| Crystal | Space group | System | Functional | Result |
|---|---|---|---|---|
| orthorhombic Mn2PtNi5 | Cmmm | under uniaxial strain of -1% in the [100] direction | PBEsol | average volume per atom 11 Å3/atom |
| monoclinic RbOH | P21/m | (010)-plane biaxial strain: +1.5%, cell clamped out of plane | PBEsol | theoretical minimum direct band gap 3.164 eV |
| MgZn2O3 | Cm | -1% uniaxial strain along [010] | PBE | maximum first-shell bond length around zinc 2.020 Å; mean strain normal to the load axis 0.346 % |
| trigonal YScAl2O6 | P-3m1 | - | r2SCAN | electron effective mass m* 0.43 m_0 |